DFT results

- Sc2Ir3Sn2 (R3m), neutral Ir vacancy (site 3 of 3), 28-atom cell: HSE12s density of states N(E) averaged over approximately EF ± 0.4 eV 0.287 states/eV per atom
- La3FeC3 (Cmcm), (010) surface, 10.6 Å film: PBEsol density of states N(E) averaged over approximately EF ± 0.2 eV 0.708 states/eV per atom, degree of spin polarisation around EF -0.09 %, max. atomic spin moment ms 0.862 μB
- Ti6GaSn2 (P31m), neutral antisite Sn on the Ti sublattice (11-fold site), 27-atom cell, from the pure elements: MACE-MPA-0 (machine-learned potential) formation enthalpy 0.99 eV
- Ca4Mg (I4/m): r2SCAN density of states N(E) averaged over approximately EF ± 0.2 eV 1.078 states/eV per atom
- TiRuCoAl (F-43m), (110) surface, 4.2 Å film: r2SCAN+rVV10 work function Φ 4.66 eV
- HgGeSe (P3m1), Cd-on-Hg substitution, 1 in 9: optB88-vdW density of states N(E) averaged over approximately EF ± 0.4 eV 0.201 states/eV per atom
- MgSn2Sb2(100) surface (Cmc2_1), 4.7 Å film: LDA CBM depth below vacuum 4.06 eV
- Ni5Si (Pmmn), neutral B interstitial defect, 24-atom cell, Ni-rich: HSE06 (remark: doubtful: it includes the strain energy of another functional's geometry) formation enthalpy 1.15 eV